Calculated properties

We ran r²SCAN on an O atom (bonded to 2 Ga and 1 Zn; 2.88 Å from the defect) at an O vacancy (charge 0; the missing O was bonded to 2 Ga and 1 Zn; nearest metals Ga at 2.3 Å, Zn at 2.7 Å, Ga at 3.1 Å, Ga at 3.2 Å and Zn at 3.5 Å) in am-InGaZnO4 (remark: not checked against measurements; a learned potential made the glass; includes a lasting rearrangement of the glass; with the core hole its sign may differ) and found that its initial-state O 1s binding energy relative to the average for oxygen in the defect-free film is 0.14 eV and its defect-induced initial-state shift in the O 1s binding energy of the same atom is 0.07 eV.